First-principles data

formula  symmetry  theory  mean distance from the W site to its 6 nearest neighbours [Å]
WPt2S6  C2/m, monoclinic  r2SCAN+rVV10  2.426
WP4  C2/c, monoclinic  PBEsol  2.419